DFT results

| formula | space group | method | magnetization M [μB per atom] |
|---|---|---|---|
| CaMn4Al6Si2 | Immm | r²SCAN | 0.00 |
| Y2O3 | P6122 | r²SCAN | 0.00 |
| SrTiInSi2 | Cmc21 | r²SCAN | 0.00 |
| La2MnRh4B4 | Fmmm | r²SCAN | 0.00 |